First-principles data

Task: estimate the HSE result for Al on Si's site next to O on C's site in 4H-SiC [P63mc] (4H polytype, charge 0, spin 1/2, on the hexagonal site of C and the quasi-cubic site of Si, about C1 symmetry, nucleus: Si with 4 C at 1.87 to 1.89 Å, 2.9 Å from the atom with the most spin, the highest in isotropic coupling's size of 3 such) (remark: the isotropic part lacks core polarization).
Answer: eigenvalue of A(²⁹Si) closest to zero -37.7 MHz, ²⁹Si principal hyperfine coupling constant (intermediate in magnitude) -38.8 MHz and ²⁹Si principal hyperfine coupling constant of largest magnitude -44.9 MHz

Task: estimate the HSE06-D3(BJ)//r2SCAN+rVV10 result for the reaction O-H* + O-Al(OMe)2* → (O)2Al(OMe)* + MeOH (later ligand exchange; following O-H* + Al(OMe)3 → O-Al(OMe)2* + MeOH; the grafted Al is bonded to one O and one OH of the surface) on amorphous SiO2 with 4.1 OH per nm² (1.45 nm² cell) (remark: one patch of a glass that a learned potential made).
Answer: position of the reacted slab's lowest empty electronic state relative to E_vac after release of any product gas -1.75 eV